Calculated properties

Calculations on CaCoO2 (P4/mmm, tetragonal) (-1% [100] uniaxial strain) with PW91 yield a DOS within ~0.2 eV of E_F of 0.767 states/eV per atom, a mean Fermi velocity ⟨v_F⟩ of 2.669 10⁵ m/s, a near-E_F spin polarization of -72.88 % and a maximum local spin moment of 1.597 Bohr magnetons. With DFT (r2SCAN), we obtain for hexagonal cesium magnesium chloride (P6_3/mmc, hexagonal) (biaxial ε_∥ = -0.5%, (0001) plane) a harmonic mean of the directional hole effective masses of 2.271 m_e. With PBE+U, we obtain for Eu2Hg6Zn3 (R-3c, rhombohedral) an average volume per atom of 24 A^3/atom. Calculations on CoNiAl2 (P2_1, monoclinic) (external pressure of 9 GPa) with DFT (PBEsol) yield a DOS within ~0.2 eV of E_F of 0.735 states/eV per atom.